Simulation summary

Compound, Symmetry, System, Theory, "Distance from the Se atom to its nearest neighbour, Al (charge 0) [Å]", Displacement of the Se atom from the lattice site (charge 0) [Å]
wurtzite AlN, P63mc, Se on N's site, HSE, 2.28, 0.11